Simulation summary

Compound	Case	Functional	Remark	Result
Zn-on-Si substitutional defect near the amorphous SiO2/amorphous InGaZnO4 heterointerface	1.1 Å into the amorphous SiO2 from interface 1, at a site bonded to 4 O, Fermi level at the VBM of amorphous InGaZnO4, against hcp Zn and Si	HISS	one site in one model; not converged with the cell's size; a hybrid's energy for a metal is a doubtful reference; not checked against measurements	formation energy (q = +2) 6.57 eV; formation energy (q = +1) 6.94 eV
interstitial Cl in amorphous In2O3	mean over sites, Fermi level at the conduction band minimum, against ½Cl2	r2SCAN	a learned potential made the glass; not checked against measurements	defect formation energy, q = -1 -0.47 eV
CH3C(C)NC adsorbed on Al/Co-terminated CoAl(110) precovered with 2.2 I per nm²	0.91 nm² cell	RPBE//rev-vdW-DF2	the same calculation in rev-vdW-DF2 missed its lab check on clean surfaces	formation energy (gas-phase references: CH4, NH3, H2) 5.93 eV
interstitial O near the Si(111)/SiO2 interface	0.5 Å into the Si from interface 2, bonded to 2 Si at charge 0, bonded to 2 Si at charge -2, Fermi level at the VBM of Si, against O2 molecules	HISS	one site in one model; not checked against measurements	formation energy (q = 0) -3.45 eV
an O vacancy near the interface of SiO2 on the polar faces of Al0.25Ga0.75N	1.0 Å into the amorphous SiO2 from interface 1, the metal face, (0001), of Al0.25Ga0.75N against SiO2, at a site bonded to 1 Al + 1 Si, Fermi level at the VBM of Al0.25Ga0.75N, against O2 molecules	HISS	one site in one model; includes a wider rearrangement of the stack; not checked against measurements	formation energy (q = +2) 0.62 eV
CH on the Al-terminated (110) surface of Al3Ti precovered with 10.7 N/nm²	1.4 nm² cell	rev-vdW-DF2	this method missed its lab check on clean surfaces; the surface itself rearranges; the layer rearranges into a higher form than its reference, and a lower one may exist	formation energy (reference species: CH4(g), H2(g)) 0.94 eV; E_ads − E_ads(clean surface), positive if weaker -0.26 eV
N on O's site near the interface of amorphous Al2O3 on amorphous InGa3Zn2O8	6.3 Å into the amorphous InGa3Zn2O8 from interface 1, at a site bonded to 1 Ga + 2 In + 1 Zn, Fermi level at the VBM of amorphous InGa3Zn2O8, against N2 molecules and O2 molecules	HSE06	one site in one model; includes a wider rearrangement of the stack; a lower state of another sort isn't counted; not converged with the cell's size; an unsure charge correction; not checked against measurements	formation energy (q = +4) -4.93 eV
HfCp(NH)Cl adsorbed on Hf/N-terminated HfN(100)	-	RPBE//rev-vdW-DF2	the same calculation in rev-vdW-DF2 missed its lab check	formation energy (reference states: Hf(s), CH4(g), HCl(g), NH3(g), H2(g)) 2.47 eV
missing As atom near the Al2O3/GaAs(001) interface, As-terminated on the GaAs side	3.6 Å into the GaAs from interface 1, the upper As-terminated (001) face of GaAs against Al2O3, at a site bonded to 4 Ga, Fermi level at the VBM of GaAs, against grey As	HISS	one site in one model; the defect moves or rebonds away from this site; not converged with the cell's size; not checked against measurements	formation energy (q = -2) 5.61 eV; formation energy (q = -3) 6.99 eV
cyclo[CH2CHCHCHCHCH]* on Ir(100)	-	RPBE//rev-vdW-DF2	the same calculation in rev-vdW-DF2 missed its lab check	formation energy (reference species: CH4(g), H2(g)) 5.64 eV
Si_C near the interface of SiO2 on polar 4H-SiC faces, structure model 3	0.7 Å into the 4H-SiC from interface 1, the Si face, (0001), of 4H-SiC against SiO2, at a site bonded to 4 Si, Fermi level at the VBM of 4H-SiC, against Si and graphite	r2SCAN	one site in one model; not checked against measurements	formation energy (q = +2) 3.43 eV; formation energy (q = 0) 2.73 eV
interstitial O in amorphous In-Ga-Zn oxide (In:Ga:Zn = 2:1:1)	at a site where it rests at charge 0 as a peroxide ion, with O bonded to Ga at 2.01 Å, In at 2.18 Å, and O bonded to In at 2.20 Å, In at 2.21 Å, In at 2.60 Å, Fermi level at the conduction band minimum, against ½O2	HSE06	a learned potential made the glass; not checked against measurements, and a related check on crystals missed; one site in one model; includes a lasting rearrangement of the glass	defect formation energy, q = -2 -0.70 eV
Al(CH3CH(CH2)CH3)Cl adsorbed on Al-terminated Ni2Al3(10-11)	-	optB88-vdW//rev-vdW-DF2	the same calculation in rev-vdW-DF2 missed its lab check	formation energy taking Al(s), CH4(g), HCl(g) and H2(g) as the reference states -0.13 eV
SiBrN(CH3)2/C49-TiSi2(021) (Si-terminated, a < c < b)	-	r²SCAN+rVV10//rev-vdW-DF2	the same calculation in rev-vdW-DF2 missed its lab check	E_form relative to CH4, NH3, SiH4, HBr and H2 gases -0.37 eV
interstitial oxygen near the interface between amorphous HfO2 and the underlying amorphous SiO2	4.0 Å into the amorphous SiO2 from interface 1, bonded to 2 O at charge +2, bonded to 3 Hf at charge -2, Fermi level at the VBM of amorphous HfO2, against O2 molecules	HSE06	one site in one model; its depth differs with its charge; not checked against measurements	formation energy (q = +2) -0.47 eV; formation energy (q = +1) 0.35 eV
N-on-O substitutional defect near the amorphous Al2O3/amorphous InGaZnO4 heterointerface	1.4 Å into the amorphous Al2O3 from interface 2, at a site bonded to 3 Al, Fermi level at the VBM of amorphous InGaZnO4, against N2 molecules and O2 molecules	HISS	one site in one model; not converged with the cell's size; not checked against measurements	formation energy (q = +2) 2.67 eV
missing In atom near the Al2O3/InP(001) interface, In-terminated on the InP side	9.4 Å into the InP from interface 2, the lower cation-terminated (001) face of InP against Al2O3, at a site bonded to 4 P, Fermi level at the VBM of InP, against tetragonal In	HSE06	one site in one model; a hybrid's energy for a metal is a doubtful reference; not checked against measurements	formation energy (q = -2) 5.96 eV; formation energy (q = -3) 6.97 eV
O-site vacancy in 1:1 Sn:Zn amorphous oxide (cation atomic ratio)	mean over sites, Fermi level at the conduction band minimum, against ½O2	r2SCAN	a learned potential made the glass; not checked against measurements; some of its traps are shallow in r2SCAN, and may ionise in a larger cell	defect formation energy, q = 0 3.31 eV
interstitial oxygen near the interfaces of a HfO2/SiO2 bilayer dielectric on Si(001)	0.8 Å into the Si from interface 1, the upper (001) face of Si against SiO2, bonded to 2 Si at charge 0, bonded to 2 Si at charge -2, Fermi level at the VBM of Si, against O2 molecules	HSE06	one site in one model; the defect moves or rebonds away from this site; not converged with the cell's size; not checked against measurements	formation energy (q = 0) -3.76 eV
Si monovacancy in the vicinity of the Si0.75Ge0.25(001)/SiO2 interface with Si0.75Ge0.25 biaxially strained to the Si lattice parameter	3.5 Å into the Si0.75Ge0.25 from interface 1, at a site bonded to 1 Ge + 3 Si, Fermi level at the VBM of Si0.75Ge0.25, against Si	HSE06	one site in one model; a nearby site is lower; a lower state of another sort isn't counted; not checked against measurements	formation energy (q = +1) 4.32 eV; formation energy (q = -2) 5.12 eV
Ga vacancy (V_Ga) near the heterojunction of pseudomorphic Al0.5Ga0.5N with GaN(0001)	1.0 Å into the Al0.5Ga0.5N from interface 2, the N face, (000-1), of GaN against Al0.5Ga0.5N, at a site bonded to 4 N, Fermi level at the VBM of GaN, against α-Ga	HSE06	one site in one model; a broken-symmetry spin state; a hybrid's energy for a metal is a doubtful reference; not checked against measurements	formation energy (q = +1) 7.25 eV
an O vacancy near the interface of amorphous La2O3 on amorphous HfO2	3.2 Å into the amorphous HfO2 from interface 1, at a site bonded to 4 Hf, Fermi level at the VBM of amorphous La2O3, against O2 molecules	r2SCAN	one site in one model; the defect moves or rebonds away from this site; not converged with the cell's size; a lower structure may be missing; not checked against measurements	formation energy (q = +2) -0.17 eV
interstitial F in amorphous In-Ga-Zn oxide (In:Ga:Zn = 1:1:4)	at a site where it rests at charge -1 as a fluoride ion, with F bonded to Zn at 2.10 Å, Zn at 2.19 Å, Zn at 2.24 Å, In at 2.49 Å, Fermi level at the conduction band minimum, against ½F2	HSE06	a learned potential made the glass; not checked against measurements; one site in one model; may include the glass's own relaxation; includes a lasting rearrangement of the glass	defect formation energy, q = -1 -3.46 eV
AlH2(N(CH3)3) adsorbed on Al-terminated D023-ZrAl3(110)	-	RPBE//rev-vdW-DF2	the same calculation in rev-vdW-DF2 missed its lab check	formation energy taking Al(s), CH4(g), NH3(g) and H2(g) as the reference states 2.52 eV
cyclo[CH2CHCHCHCHCH] adsorbed on Ru(0001) precovered with 5.9 Cl per nm²	1.02 nm² cell	RPBE//rev-vdW-DF2	the same calculation in rev-vdW-DF2 missed its lab check on clean surfaces	formation energy (reference species: CH4(g), H2(g)) 8.29 eV; E_ads − E_ads(clean surface), positive if weaker 1.92 eV
SiHCl2 adsorbed on the PF3-precovered (2.6 nm⁻²), Ni/Si-terminated NiSi(111) surface	1.16 nm² cell	r²SCAN+rVV10//rev-vdW-DF2	the same calculation in rev-vdW-DF2 missed its lab check on clean surfaces	formation energy (gas-phase references: HCl, SiH4, H2) -2.73 eV; E_ads − E_ads(clean surface), positive if weaker 0.08 eV
AlH(CH3) adsorbate on the Al termination of θ-CuAl2(001) with an existing iodine adlayer of 6.8 atoms nm⁻²	1.46 nm² cell	rev-vdW-DF2	this method missed its lab check on clean surfaces; the surface itself rearranges	formation energy with respect to solid Al and gas-phase CH4 -0.33 eV
SiH3SiH2 adsorbed on (112)-oriented, Si-terminated tetragonal MoSi2 after prior adsorption of 14.5 F atoms/nm²	1.24 nm² cell	optB88-vdW//rev-vdW-DF2	the same calculation in rev-vdW-DF2 missed its lab check on clean surfaces; the surface itself rearranges; the layer rearranges into a higher form than its reference, and a lower one may exist; an adsorbed state may be short-lived; the layer has a lower arrangement that the search missed; may include a further rebuilding of the surface	formation energy (reference species: SiH4(g), H2(g)) 0.03 eV; E_ads − E_ads(clean surface), positive if weaker 0.97 eV
Ga vacancy (V_Ga) near the heterojunction of pseudomorphic Al0.25Ga0.75N with GaN(0001)	6.2 Å into the GaN from interface 1, the Ga face, (0001), of GaN against Al0.25Ga0.75N, at a site bonded to 4 N, Fermi level at the VBM of GaN, against α-Ga	r2SCAN	one site in one model; a broken-symmetry spin state; not checked against measurements	formation energy (q = +1) 7.39 eV
V_Ga near the interface of SiO2 with the (1-100) face of GaN	6.3 Å into the GaN from interface 1, at a site bonded to 4 N, Fermi level at the VBM of GaN, against α-Ga	HSE06	one site in one model; a hybrid's energy for a metal is a doubtful reference; not checked against measurements	formation energy (q = 0) 7.80 eV; formation energy (q = -1) 9.24 eV; formation energy (q = -2) 11.09 eV; formation energy (q = -3) 13.45 eV
hydrogen interstitial (H_i) in the vicinity of the interface between HfO2/SiO2 and Si0.75Ge0.25(001) coherently strained to silicon	1.3 Å into the amorphous SiO2 from interface 1, the upper (001) face of Si0.75Ge0.25 against SiO2, bonded to 1 Si at charge +1, bonded to 1 Si at charge -1, Fermi level at the VBM of Si0.75Ge0.25, against H2 molecules	HISS	one site in one model; its rebonding leaves an atom further out short of a bond; not converged with the cell's size; not checked against measurements	formation energy (q = +1) 1.04 eV
CH3C(CH3)CH3 on the mixed aluminum/ruthenium-terminated RuAl (110) surface	-	r²SCAN+rVV10//rev-vdW-DF2	the same calculation in rev-vdW-DF2 missed its lab check; some starts fell apart, so it may be short-lived; the slab's lower magnetic state isn't used	formation energy (reference species: CH4(g), H2(g)) 2.30 eV